Calculated properties

crystal & symmetry & case & method & result \\
\hline
Hf2ZrTiSe8 & C2/m & sheet, layer count 3 & rev-vdW-DF2 & ionization energy 5.6 eV \\
Sb2AsSe2 & C2/m & tin-on-antimony substitution (Sn_Sb) (3-fold site), 1 out of 12 & r2SCAN+D3(BJ) & calculated energy separation between the highest filled and lowest empty states 0.000 eV \\